| formula | space group | functional | result |
|---|---|---|---|
| CrVZr₂ | R3̄m | rev-vdW-DF2 | net moment 0.34 μB/atom |
| ordered Sr₀.₅Ca₀.₅GeTe₀.₅S₁.₅ | Pm | PET-OMat-S (machine-learned potential) | energy of formation -1.02 eV/atom |
| Lu₂AsTe | R3m | r²SCAN | density 9.099 g/cm³; mean distance to the nearest neighbour 2.856 Å; lattice constant a 4.043 Å; lattice constant c 21.37 Å; mean distance from the Lu site to its 6 nearest neighbours 2.943 Å |
| Rb2ThAu2S4 | C2/m | r²SCAN | density 6.353 g/cm³; mean distance to the nearest neighbour 2.725 Å; lattice constant a 15.50 Å; lattice constant b 4.206 Å; lattice constant c 7.898 Å; β of the conventional cell 110.1 ° |